Computed values

Ca2LaSiN (P4/mmm) by DFT (r2SCAN) → interband ε2 (3 eV) 12, interband ε2 (5 eV) 7.0
Cu3Au3Al2 (Pmmm, #47) by DFT (r2SCAN) → mean Bader charge (Cu) 0.03 e, mean Bader charge (Au) -1.21 e, mean Bader charge (Al) 1.76 e
Mg3Pd3In2 (Immm) by DFT (r2SCAN) → unscreened plasma energy of free electrons 5.61 eV, least unscreened plasma energy over polarisations 4.69 eV, lowest plasmon 8.99 eV, plasmonic quality −ε1/ε2 at 633 nm 0.96, sunlight absorbed by an opaque piece 26 %, daylight through a 10 nm film 25 %
EuNb2O6 (Pnma, #62) by DFT (r2SCAN) → net moment 0.0 μB per atom
Fe3Ir4 (I4/mmm, #139) by DFT (r2SCAN) → magnetisation 0.35 T, spin polarisation at Fermi level 8 %
HfIrPdGa (F-43m, #216) by DFT (r2SCAN) → volume 16 Å³ per atom
RbPbNbSe4 (P21/m, #11) by r2SCAN+rVV10 → field gradient Vzz (Rb) -1.18 ×10²¹ V/m², field gradient's asymmetry (Rb) 0.76, quadrupole coupling size (Rb) 3.81 MHz, highest NQR line (Rb) 2.08 MHz, field gradient Vzz (Pb) 20.9 ×10²¹ V/m², field gradient's asymmetry (Pb) 0.39
MnSn2SbS5 (Cmc21) by r2SCAN+rVV10 → states at Fermi level with spin-orbit coupling 0.13 per eV per atom
Nb13Rh3 (Amm2) by DFT (r2SCAN) → mean Bader charge (Nb) 0.29 e, mean Bader charge (Rh) -1.27 e
SbP2 (C2/m), 121Sb Mössbauer spectrum by r2SCAN+rVV10 → isomer shift against InSb (Sb) -3.11 mm/s, quadrupole coupling (Sb) 5.52 mm/s, field gradient Vzz (Sb) -12.6 ×10²¹ V/m², field gradient's asymmetry (Sb) 0.03
manganese cordierite Mn2Al4Si5O18 by r2SCAN+U → mean Bader charge (Mn) 1.59 e, mean Bader charge (Al) 2.59 e, mean Bader charge (Si) 3.35 e, mean Bader charge (O) -1.68 e
YMg11Au (C2/m) by DFT (r2SCAN) → energy of formation -0.1 eV per atom
TiF3 (titanium(III) fluoride) (Cmmm, #65) by r2SCAN+U → field gradient Vzz (Ti) 9.80 ×10²¹ V/m², field gradient's asymmetry (Ti) 0.04, quadrupole coupling size (Ti) 58.5 MHz, highest NQR line (Ti) 12.5 MHz
ScCrO3 (Pnma) by r2SCAN+U → elastic constant (C11) 457 GPa, elastic constant (C12) 149 GPa, elastic constant (C13) 167 GPa, elastic constant (C22) 297 GPa, elastic constant (C23) 128 GPa, elastic constant (C33) 353 GPa
NaGeVSe3 (P21/m, #11) by r2SCAN+rVV10 → nearest neighbours (Ge–Se) 2.47 Å, nearest neighbours (V–Se) 2.47 Å, nearest neighbours (Na–Se) 2.86 Å
TlSn(SO4)2 (R-3, #148) by DFT (r2SCAN) → energy above hull 62 meV/atom, cohesive energy 4.22 eV/atom, density 4.76 g/cm³, formation energy with spin-orbit coupling -1.370 eV/atom
Pd2InF8 (C2/m, #12) by r2SCAN+rVV10 → elastic constant (C11) 116 GPa, elastic constant (C12) 42.6 GPa, elastic constant (C13) 32.1 GPa, elastic constant (C22) 152 GPa, elastic constant (C23) 34.9 GPa, elastic constant (C33) 87.8 GPa
YAgGe2S6 (C2/c, #15) by DFT (r2SCAN) → hydrostatic bulk modulus 43.9 GPa
GeAt2 (P-3m1) by r2SCAN+rVV10 → electron density of states mass 0.22 m_e, effective density of conduction states at 300 K 2.6e+18 per cm³, distance to the next conduction band 0.84 eV, hole mass 0.80 m_e, hole density of states mass 3.9 m_e, effective density of valence states at 300 K 2e+20 per cm³
ZrPt2Au (I4/mmm, #139) by DFT (r2SCAN) → states at the Fermi level 0.30 per eV per atom
YBi2O4Se (P4/mmm, #123) by DFT (r2SCAN) → states at the Fermi level per eV per atom of its element (Y 4d) 0.012, states at the Fermi level per eV per atom of its element (Bi 6s) 0.076, states at the Fermi level per eV per atom of its element (Bi 6p) 0.034, states at the Fermi level per eV per atom of its element (O 2p) 0.096, states at the Fermi level per eV per atom of its element (Se 4p) 0.95
Ti3GaO (Cmcm) by DFT (r2SCAN) → mean interband ε2 from 800 to 2500 nm 33
Ag2SnF7 (C2/c, #15) by DFT (r2SCAN) → bulk modulus 48 GPa
Li2SrNbF8 (I-4, #82) by DFT (r2SCAN) → electron mass (in the ab plane) 5.8 m_e